At the PBEsol on HSE06 geometries level, the model's only O atom bonded to two Hf in the amorphous HfO2 in a stack of a-HfO$_{2}$-coated a-In$_{2}$O$_{3}$ (remark: atoms' shifts narrowly missed their lab check; one small model of the interface; includes this model's interface dipole) shows an initial-state ΔE$_{B}$(O 1s) relative to the mean E$_{B}$ inside amorphous In$_{2}$O$_{3}$ of -0.18 eV.
At the r²SCAN+rVV10 level, a parallel-plate capacitor of wurtzite-type AlN(0001) with both Cu(111) plates grounded (8 cation planes thick, fcc Cu strained to fit the film, abrupt single-domain model, planes counted from the interface that the polarization points away from) (remark: not checked against measurements) shows a local cation–anion polar displacement normal to the interface at cation plane 1 of 0.57 angstrom, a local cation–anion polar displacement normal to the interface at cation plane 2 of 0.58 angstrom, a local cation–anion polar displacement normal to the interface at cation plane 3 of 0.58 angstrom, a local cation–anion polar displacement normal to the interface at cation plane 4 of 0.58 angstrom, a local cation–anion polar displacement normal to the interface at cation plane 5 of 0.58 angstrom and a local cation–anion polar displacement normal to the interface at cation plane 6 of 0.58 angstrom.
According to RPBE//r²SCAN+rVV10, the ligand transfer F* + Hacac → acac* + HF, which hands acac to a top Y atom (originally bonded to 8 F) on (010) YF$_{3}$ surface (1.66 nm² cell) (remark: r2SCAN+rVV10 missed its lab check on barriers) has a reaction barrier with respect to the adsorbed reactant of 0.45 eV, a transition state energy with respect to the separated reactants of 0.57 eV, an E$_{TS}$ − E$_{products}$(ads) of 0.21 eV and an overall activation barrier including product desorption (maximum energy increase from any state to a subsequent one) of 0.78 eV.
At the DFT (r2SCAN) level, an O atom (bonded to 2 In and 1 Zn; to 3 In and 1 Zn without the defect; 3.81 Å from the defect) at interstitial H (charge +1; as a hydroxyl; nearest metals In at 2.5 Å, In at 2.6 Å, In at 2.7 Å, Zn at 2.9 Å and Ga at 3.2 Å) in reduced-density amorphous InGaZnO$_{4}$ (ρ = 4.75 g cm⁻³) (remark: such values missed their lab check; a learned potential made the glass) shows a ¹⁷O QCC (C_Q) of 4.31 MHz and an asymmetry parameter of the nuclear quadrupole interaction of 0.58.
According to transition-state theory on r²SCAN+rVV10, the reaction [C2H5O]* + Hf(NMe2)4 → NMe2* + [C2H5O]Hf(NMe2)3 (Hf(NMe2)4 = tetrakis(dimethylamido)hafnium) at a full inhibitor layer of ethanol (bound by EtOH + OH* → C2H5O* + H2O; 5.4 per nm²) on amorphous Al2O3 with 7.2 OH per nm² (1.11 nm² cell, gas at 10 Pa) (remark: not checked against measurements; from a constrained structure, not a true saddle; in the adsorbed product the ligand only bridges to the surface; one patch of a glass that a learned potential made; the products lie above the transition state; the slab has a lower form; with estimated vibrations) has a log10 of the rate constant of the reverse reaction in s⁻¹ at 250 °C of 9.3.
At the PW6B95-D3(BJ)//ωB97X-D3(BJ) level, the gas-phase reaction NH3 + Si(O)(OSiH3)2 → Si(OH)(NH2)(OSiH3)2 (second reactant: a molecular model of a silanone, which is an Si=O; surface modeled: silica) (remark: not checked against measurements) shows a H(products) − H(reactants) at 298 K of -250.8 kJ mol⁻¹.
According to r²SCAN-D4//PBE0-D3(BJ), the gas-phase reaction Mo(Me-amd)3 → Mo(Me-amd)2 + Me-amd (Me-amd: N,N'-dimethylacetamidinato) (remark: not checked against measurements) has a DH_298 (bond dissociation enthalpy) of 331.3 kJ mol⁻¹.
At the PBE0-D3(BJ) level, the gas-phase reaction InCl2(OtBu) → InCl(OtBu) + Cl shows an In-Cl bond length to the leaving ligand in the reactant of 2.313 angstrom, a total Wiberg-Mayer bond order to the leaving ligand of 0.88, a relaxed force constant of the bond that breaks of 211 N/m, a total Bader charge of the departing ligand in the reactant complex of -0.57 e and a bond snapping energy (electronic, unrelaxed fragments) of 368 kJ mol⁻¹.
At the r²SCAN+rVV10 level, the reaction Mo(CO)6 → Mo(CO)5* + CO* at a full inhibitor layer of thiophene (bound by thiophene → C4H4S*; 2.7 per nm²), less one molecule per cell, on W (110), bare (1.48 nm² cell) (remark: not checked against measurements; other bonds change too) shows a final-state energy with products adsorbed, relative to reactants at infinite separation of -4.06 eV.
According to rev-vdW-DF2, the reaction CH3C(CH2)NH2* → CH3C(CH)NH2* + H* on Si-terminated CoSi2(111) (remark: not checked against measurements) has an energy of reaction with all species adsorbed separately of -0.09 eV.
According to optB88-vdW//rev-vdW-DF2, the formation of 2 H* from H$_{2}$* on Ru(10$\bar{1}$5) carrying 2.4 EtCp groups/nm² (1.69 nm² cell) (remark: not checked against measurements; it may split as it lands) has an energy of reaction with all species adsorbed separately of -0.71 eV.
According to a collision-limit estimate on PBE0-D3(BJ), the gas-phase reaction SiCl2(thf) → SiCl2 + THF (thf: tetrahydrofuran) (remark: not checked against measurements) has an upper limit of log10 k∞ (k∞ in s⁻¹) at 200 °C of 9.9, an upper limit of log10 k∞ (k∞ in s⁻¹) at 300 °C of 11.4 and an upper limit of log10 k∞ (k∞ in s⁻¹) at 400 °C of 12.4.
According to DD-PBE0, a substitutional fluorine impurity (F_O) in amorphous In-Ga-Zn-O of composition In:Ga:Zn = 2:3:1 (at an O site originally bonded to Ga at 1.86 Å, Ga at 1.87 Å, In at 2.30 Å) (remark: a learned potential made the glass; not checked against measurements; one site in one model) has an E$_{c}$ − ε(+1/-1) of -0.16 eV.
According to hybrid DFT (HSE06), YRh$_{3}$Si$_{2}$ [Imma, #74] (r2SCAN structure, axes c < a < b) has a specific Sharvin conductance, (001) plane of 0.117 ×10¹⁵ S/m², a specific Sharvin conductance, (100) plane of 0.251 ×10¹⁵ S/m², a specific Sharvin conductance, (010) plane of 0.121 ×10¹⁵ S/m², a specific Sharvin conductance, (110) plane of 0.217 ×10¹⁵ S/m², a specific Sharvin conductance, (101) plane of 0.183 ×10¹⁵ S/m² and a specific Sharvin conductance, (011) plane of 0.122 ×10¹⁵ S/m².
According to PBE0-D3(BJ)/SMD//B3LYP-D4, the aqueous reaction H11N7Si4 (SMILES N[Si]12N[SiH]3N[SiH](N[SiH](N3)N1)N2) + H2O → H13N7OSi4 (SMILES N[SiH]1N[SiH]2N[SiH](N1)N[Si](N)(O)N2) (undissociated molecules at 1 mol/L in pure water, no explicit solvent) (remark: checked against only a few measurements) has a Gibbs free energy of reaction at 25 °C of -84.1 kJ mol⁻¹.
According to r²SCAN-D4/SMD//B3LYP-D4, the aqueous cleavage of the Si-O bond of Si(OH)2-O in the ring Si(OH)2O(Si(OH)2O)3 (a cluster model of SiO2) by OH⁻ (3 further explicit waters, etchant at 1 mol/L, associative path) (remark: this method missed its lab check) has a Gibbs free energy of association of the separated reactants into the reactant complex at 25 °C of -59.0 kJ mol⁻¹, a ΔG at 25 °C from the separated reactants to the first transition state (Si–O bond formation with hydrogen transfer) of -15.9 kJ mol⁻¹, a Gibbs free energy of the intermediate (adduct) relative to the separated reactants at 25 °C of -18.5 kJ mol⁻¹, a Gibbs energy at 25 °C of the second transition state, where the silicon–oxygen bond breaks, referenced to infinitely separated reactants of -2.9 kJ mol⁻¹ and a relative Gibbs energy of the post-reaction complex (25 °C, separated reactants as zero) of -46.3 kJ mol⁻¹.
At the r²SCAN+rVV10 level, (La, Al) co-substituted perovskite SrTiO$_{3}$ (1 La on Sr sites and 1 Al on Ti sites per 4 formula units) (lowest arrangement found, (001) film at -3% biaxial strain, space group P2) (remark: not checked against measurements; for one orientation of the dopants) shows an O contribution to the valence band maximum of 0.97 and a relative contribution of Ti orbitals to the CB edge of 0.96.
At the r²SCAN+rVV10 on rescaled rev-vdW-DF2 geometries level, the C_Ti defect 1.3 Å beneath the Al-terminated (110) surface of Al$_{3}$Ti (C relaxes off the site) (remark: the same calculation in rev-vdW-DF2 missed its lab check on pure metals; metastable, as a structure with a displaced host atom lies lower) shows an energy cost of replacing one titanium atom by carbon, relative to gaseous CH$_{4}$ less 2 H$_{2}$ and to solid titanium of 4.67 eV and an energy change on moving the impurity to this site from an equivalent site 4.0 Å below the surface of 0.05 eV.
At the DFT-PBEsol level, polar orthorhombic HfO$_{2}$ whose cation sites are 3.12% Y and 3.12% Gd, with 1.56% of the O sites vacant to compensate (stress-free, one quasi-random Hf30YGdO63 cell, uniform polarization reversal with the polar and spacer layers swapping roles) (remark: not checked against measurements; another path to the same state is lower) shows a ferroelectric switching energy barrier of 91.2 meV per formula unit.
According to r²SCAN molecular dynamics, the recoil ejection of SiCl from the surface of Si(100)-(2×1), with one Cl on each dimer atom (kick along the outward normal to the group SiCl as a whole, which has 3 Si-Si bonds to the surface and whose Si lies 1.94 Å below the highest atom, 1.18 nm² cell at 0 K) (remark: not checked against measurements) has an outward E$_{kin}$ of SiCl after escape (estimate for 9.525 eV recoil) of 0.25 eV.
According to DFT-PBEsol, wurtzite AlN with 16.7% Yb on the cation sublattice (stress-free, one quasi-random Al40Yb8N48 cell) has a longitudinal acoustic velocity along c (open circuit) of 7.95 km/s.
At the transition-state theory on optB88-vdW//r²SCAN+rVV10 (no better than guessing on published processes) level, the initial uptake of MoOCl4 with no inhibitor on bare Cu(100) versus amorphous SiO2 with 4.1 OH per nm² (precursor at 10 Pa) (remark: r2SCAN+rVV10 missed its lab check on sticking probabilities; first steps on ideal surfaces, not a film's selectivity; one patch of a glass that a learned potential made; the slab has a lower form; this approach missed its lab check on selectivity; uptake on Cu(100) may be too high) shows a log10[uptake rate on Cu(100) / uptake rate on SiO$_{2}$] at 250 °C of 1.1, a log10[uptake rate on Cu(100) / uptake rate on SiO$_{2}$] at 400 °C of 1.9 and a log10[uptake rate on Cu(100) / uptake rate on SiO$_{2}$] at 550 °C of 2.2.
At the hybrid DFT (HSE06) level, oxygen vacancy with incorporated nitrogen near the interface of amorphous SiO$_{2}$ on amorphous InGaZnO$_{4}$, model 2 (6.6 Å into the amorphous InGaZnO4 from interface 1) (remark: one site in one model; a nearby site is lower; a lower state of another sort isn't counted; includes a wider rearrangement of the stack; not checked against measurements) shows a nitrogen binding energy (positive when bound, relative to the free atom) for a charge-conserving reaction at q = +1 of 4.83 eV.
According to HISS, O_i in a-In-Zn-O (In:Zn = 5:1) (at a site where it rests at charge 0 as a peroxide ion, with O bonded to In at 2.19 Å, In at 2.26 Å, In at 2.37 Å, and O bonded to In at 2.18 Å, Zn at 2.20 Å, In at 2.23 Å) (remark: a learned potential made the glass; not checked against measurements, and a related check on crystals missed; a single hole may be bound too weakly; one site in one model; a lower form of another sort isn't counted) has an effective correlation energy U_eff of -0.81 eV.
According to r²SCAN + T-matrix and Boltzmann transport, zinc-site indium (In$_{Zn}$) in zincite (ZnO) (charge +1, no free-carrier scattering, 1e20 defects/cm³) (remark: this method missed its lab check on dopants that give free carriers; the longest shear waves are probably too slow) has an average phonon-defect scattering rate at 0.5 THz due to the mass difference only of 0.0073 ns⁻¹ and an average phonon-defect scattering rate at 1 THz due to the mass difference only of 0.12 ns⁻¹.
At the B3LYP-D4/C-PCM level, the third transition state in the aqueous cleavage of the Ge-H bond of GeH(SiH3)(OH)-H (a cluster model of SiGe) by F⁻ (3 further explicit waters, etchant at 1 mol/L, associative path; at this point: H transfer) shows a Ge(central)–H(leaving) bond length of 3.418 angstrom and an imaginary frequency (absolute value) of 1254 cm-1.
According to DFT (r2SCAN), an O atom (bonded to 1 Ga and 3 Zn; 3.42 Å from the defect) at interstitial H (charge -1; as a hydroxyl; nearest metals Zn at 2.3 Å, Zn at 2.4 Å, In at 2.5 Å, Zn at 2.8 Å and Zn at 3.1 Å) in amorphous In-Ga-Zn oxide (In:Ga:Zn = 1:1:2) (remark: not checked against measurements; a learned potential made the glass; metals trap two of the electrons, and in HSE06 such forms are almost never as stable as charge +1; without the cell's charged background, about 0.2 eV higher per unit of positive charge; with the core hole its sign may differ) has an O 1s XPS binding energy shift (initial-state approximation) referenced to the mean of all O sites in the defect-free film of -0.31 eV and an O 1s binding energy shift without final-state effects, relative to the same atom in the absence of the defect of -0.23 eV.
At the HSE06 + Boltzmann transport with a constant mean free path level, TiAs$_{2}$ [Pnnm, #58] (r2SCAN structure, axes c < a < b) (remark: the same calculation in r2SCAN missed its lab check; so anisotropic that a polycrystal's value can lie far from the mean) shows an apparent carrier density 1/(e·abs(⟨R$_{H}$⟩)) at 295 K of 0.377 ×10²² cm⁻³ and a Hall mobility per nanometre of carrier mean free path (T = 295 K) of 2.35 cm²/(V s).
At the B2GP-PLYP-D3(BJ)//ωB97X-D3(BJ) level, gas-phase negative ion formation via e⁻ + CHBr → CH⁻ + Br (remark: not checked against measurements; a ground state's spin is unsure) shows a thermodynamic energy threshold E$_{thr}$ at 0 K of 2.05 eV.
According to r²SCAN+rVV10//rev-vdW-DF2, the reaction IrCp(CO)2* + H* → Ir(CO)2* + CpH* on Al/Ir-terminated IrAl(110) (remark: the same calculation in rev-vdW-DF2 missed its lab check; a much lower path may exist; DFT didn't follow the whole path) has an activation energy relative to the separately adsorbed reactants of 1.99 eV.
At the LAK on r²SCAN geometries level, an O atom (bonded to 2 Ga and 1 Zn; 3.53 Å from the defect) at an O vacancy holding two H (charge +2; as one H on metal and a hydroxyl; the missing O was bonded to 3 Ga; nearest metals Ga at 1.6 Å, Ga at 2.0 Å, Ga at 2.7 Å, Ga at 3.4 Å and Ga at 3.4 Å) in amorphous Ga-Zn oxide (Ga:Zn = 2:1) (remark: such values missed their lab check; a learned potential made the glass; includes a lasting rearrangement of the glass) shows a ¹⁷O QCC (C_Q) of 4.35 MHz.
According to r²SCAN+rVV10, wurtzite GaN with 16.7% Nd on the cation sublattice (stress-free, one quasi-random Ga40Nd8N48 cell, uniform polarization reversal through the layered hexagonal structure) (remark: not checked against measurements) has a ferroelectric switching energy barrier of 397.0 meV per formula unit, an energy offset of the reversed-polarization state from the starting state, without dopant migration of 7.5 meV per formula unit and a c-axis spontaneous polarization, half the polarization change on switching of 120.4 μC cm⁻².